When the gas-phase ion-pair formation e⁻ + BMe2(Me-amd) → BMe(Me-amd)⁺ + CH3⁻ + e⁻ (Me-amd: N,N'-dimethylacetamidinato) is calculated with r2SCAN-D4//ωB97X-D3(BJ) (remark: not checked against measurements), the thermochemical threshold energy at 0 K is 8.47 eV. We ran PBE0-D3(BJ)//ωB97X-D3(BJ) on the gas-phase dissociative electron attachment e⁻ + SeMe(OSiMe3) → Se(OSiMe3)⁻ + CH3 (remark: not checked against measurements) and found that its thermochemical threshold energy at 0 K is 0.61 eV. When the gas-phase ion-pair formation e⁻ + SeCl(OtBu) → SeCl⁻ + OtBu⁺ (rearranged) + e⁻ is calculated with B2GP-PLYP-D3(BJ)//ωB97X-D3(BJ) (remark: not checked against measurements), the thermochemical threshold energy at 0 K is 5.88 eV. When the gas-phase ion-pair formation e⁻ + SbCl2(NEtMe) → SbCl(NEtMe)⁺ + Cl⁻ + e⁻ is calculated with CCSD(T)//ωB97X-D3(BJ) (remark: not checked against measurements), the thermochemical threshold energy at 0 K is 6.61 eV. When the gas-phase dissociative ionization e⁻ + TiF3(NMe2) → TiF3 + NMe2⁺ (rearranged) + 2 e⁻ is calculated with ωB97M-V//ωB97X-D3(BJ) (remark: not checked against measurements; unsure, as CCSD(T) disagrees), the thermochemical threshold energy at 0 K is 8.77 eV. When the gas-phase dissociative electron attachment e⁻ + PH2(hmds) → PH(hmds)⁻ + H (hmds: bis(trimethylsilyl)amido) is calculated with B2GP-PLYP-D3(BJ)//ωB97X-D3(BJ) (remark: not checked against measurements), the thermochemical threshold energy at 0 K is 2.01 eV. When the gas-phase ion-pair formation e⁻ + Pt(CO)2(py) → Pt(CO)(py)⁻ + CO⁺ + e⁻ (py: pyridine) is calculated with B2GP-PLYP-D3(BJ)//ωB97X-D3(BJ) (remark: not checked against measurements), the thermochemical threshold energy at 0 K is 13.94 eV. We ran CCSD(T)//ωB97X-D3(BJ) on the gas-phase dissociative ionization e⁻ + SbCl3(OMe2) → SbCl3 + Me2O⁺ + 2 e⁻ (remark: not checked against measurements) and found that its thermochemical threshold energy at 0 K is 10.31 eV. We ran r2SCAN-D4//ωB97X-D3(BJ) on the gas-phase dissociative ionization e⁻ + Zr(NMe2)3(OSiH3) → Zr(NMe2)3 + SiH3O⁺ (rearranged) + 2 e⁻ (remark: not checked against measurements) and found that its thermochemical threshold energy at 0 K is 12.03 eV. We ran PBE0-D3(BJ)//ωB97X-D3(BJ) on the gas-phase ion-pair formation e⁻ + Zr(vinyl)(NMe2)3 → Zr(NMe2)3⁺ + C2H3⁻ + e⁻ (remark: not checked against measurements) and found that its thermochemical threshold energy at 0 K is 8.07 eV. When the gas-phase dissociative ionization e⁻ + GaCl2(NMe3) → GaCl(NMe3) + Cl⁺ + 2 e⁻ is calculated with CCSD(T)//ωB97X-D3(BJ) (remark: not checked against measurements), the thermochemical threshold energy at 0 K is 15.58 eV. When the gas-phase dissociative ionization e⁻ + SiH3(SMe) → SiH3 + SMe⁺ (rearranged) + 2 e⁻ is calculated with B2GP-PLYP-D3(BJ)//ωB97X-D3(BJ) (remark: not checked against measurements), the thermochemical threshold energy at 0 K is 11.43 eV. We ran r2SCAN-D4//ωB97X-D3(BJ) on the gas-phase ion-pair formation e⁻ + ZrCl3(NMe2) → ZrCl3⁻ + NMe2⁺ (rearranged) + e⁻ (remark: not checked against measurements; a ground state's spin is unsure) and found that its thermochemical threshold energy at 0 K is 8.40 eV. When the gas-phase dissociative electron attachment e⁻ + GaMe2(hmds) → GaMe(hmds)⁻ + CH3 (hmds: bis(trimethylsilyl)amido) is calculated with B2GP-PLYP-D3(BJ)//ωB97X-D3(BJ) (remark: not checked against measurements), the thermochemical threshold energy at 0 K is 1.65 eV. We ran CCSD(T)//ωB97X-D3(BJ) on the gas-phase dissociative electron attachment e⁻ + ZrCpF2 → ZrF2 + Cp⁻ (remark: not checked against measurements; a ground state's spin is unsure) and found that its thermochemical threshold energy at 0 K is 2.95 eV. When the gas-phase ion-pair formation e⁻ + As(NH2)(OtBu)2 → As(OtBu)2⁺ + NH2⁻ + e⁻ is calculated with PBE0-D3(BJ)//ωB97X-D3(BJ) (remark: not checked against measurements), the thermochemical threshold energy at 0 K is 8.86 eV. When the gas-phase dissociative ionization e⁻ + Sb(OH)(OiPr)2 → Sb(OH)(OiPr)⁺ + OiPr + 2 e⁻ is calculated with B2GP-PLYP-D3(BJ)//ωB97X-D3(BJ) (remark: not checked against measurements), the thermochemical threshold energy at 0 K is 10.34 eV. When the gas-phase dissociative electron attachment e⁻ + As(OH)(OiPr)2 → As(OH)(OiPr) + OiPr⁻ is calculated with PBE0-D3(BJ)//ωB97X-D3(BJ) (remark: not checked against measurements), the thermochemical threshold energy at 0 K is 1.65 eV. We ran PBE0-D3(BJ)//ωB97X-D3(BJ) on the gas-phase dissociative ionization e⁻ + BCl2(hfac) → BCl(hfac)⁺ + Cl + 2 e⁻ (hfac: hexafluoroacetylacetonato) (remark: not checked against measurements) and found that its thermochemical threshold energy at 0 K is 10.50 eV. When the gas-phase dissociative ionization e⁻ + AsH(OiPr)2 → As(OiPr)2⁺ + H + 2 e⁻ is calculated with r2SCAN-D4//ωB97X-D3(BJ) (remark: not checked against measurements), the thermochemical threshold energy at 0 K is 9.36 eV. We ran PBE0-D3(BJ)//ωB97X-D3(BJ) on the gas-phase dissociative electron attachment e⁻ + BMe3(OMe2) → BMe2(OMe2)⁻ (as loosely held pieces) + CH3 (remark: not checked against measurements) and found that its thermochemical threshold energy at 0 K is 4.31 eV. When the Si(NiPr2) + H⁻ channel of DEA to gaseous SiH(NiPr2) is calculated with CCSD(T)//ωB97X-D3(BJ) (remark: not checked against measurements), the thermochemical threshold energy at 0 K is 2.50 eV. We ran r2SCAN-D4//ωB97X-D3(BJ) on the gas-phase ion-pair formation e⁻ + LaPhCl2 → LaCl2⁺ + Ph⁻ + e⁻ (remark: not checked against measurements) and found that its thermochemical threshold energy at 0 K is 8.21 eV. We ran PBE0-D3(BJ)//ωB97X-D3(BJ) on the gas-phase dissociative ionization e⁻ + BMe2(acac) → BMe(acac)⁺ + CH3 + 2 e⁻ (acac: acetylacetonato) (remark: not checked against measurements) and found that its thermochemical threshold energy at 0 K is 8.00 eV. We ran PBE0-D3(BJ)//ωB97X-D3(BJ) on the gas-phase dissociative electron attachment e⁻ + Se(OiPr)2 → Se(OiPr) + OiPr⁻ (remark: not checked against measurements) and found that its thermochemical threshold energy at 0 K is 0.73 eV. We ran ωB97M-V//ωB97X-D3(BJ) on the gas-phase dissociative electron attachment e⁻ + MgPhCl → MgPh⁻ + Cl (remark: not checked against measurements) and found that its thermochemical threshold energy at 0 K is 3.72 eV. When the gas-phase ion-pair formation e⁻ + MoCp(OH)2 → Mo(OH)2⁺ + Cp⁻ + e⁻ is calculated with CCSD(T)//ωB97X-D3(BJ) (remark: not checked against measurements; a ground state's spin is unsure), the thermochemical threshold energy at 0 K is 8.88 eV. We ran PBE0-D3(BJ)//ωB97X-D3(BJ) on the gas-phase dissociative ionization e⁻ + W(CO)4(NCMe) → W(CO)4 + MeCN⁺ + 2 e⁻ (NCMe: acetonitrile) (remark: not checked against measurements) and found that its thermochemical threshold energy at 0 K is 13.47 eV. We ran r2SCAN-D4//ωB97X-D3(BJ) on the gas-phase dissociative electron attachment e⁻ + YCp2(SH) → YCp2 + SH⁻ (remark: not checked against measurements) and found that its thermochemical threshold energy at 0 K is 2.00 eV. When the gas-phase dissociative electron attachment e⁻ + AsMe2(OSiMe3) → AsMe2⁻ + OSiMe3 is calculated with PBE0-D3(BJ)//ωB97X-D3(BJ) (remark: not checked against measurements), the thermochemical threshold energy at 0 K is 3.04 eV. We ran ωB97M-V//ωB97X-D3(BJ) on the gas-phase dissociative ionization e⁻ + SbMe2Ph → SbMe2 + Ph⁺ + 2 e⁻ (remark: not checked against measurements) and found that its thermochemical threshold energy at 0 K is 11.04 eV. When the gas-phase dissociative electron attachment e⁻ + NbCl5(thf) → NbCl4(thf) + Cl⁻ (thf: tetrahydrofuran) is calculated with r2SCAN-D4//ωB97X-D3(BJ) (remark: not checked against measurements), the thermochemical threshold energy at 0 K is -0.44 eV.